Simulation summary

| crystal | case | method | remark | mean length of the stretching bonds [Å] | Cartesian force constant between the bond's two atoms (along the bond) [eV/Å²] |
|---|---|---|---|---|---|
| α-cristobalite SiO2(101) surface with 4.9 single silanol groups per nm² | band of the antisymmetric Si-O stretch of O bonded to two Si (one mode per cell) at the reacting site after the step O-SiMe3* + SiH2(NEt2)2 → O-SiH2(NEt2)* + SiMe3(NEt2) (earlier: SiMe3(NMe2) binds at O-H and loses NMe2 as HNMe2), computational cell 1.6 nm² in area | r²SCAN+rVV10 | the product may have lower forms | 1.620 | 26.4 |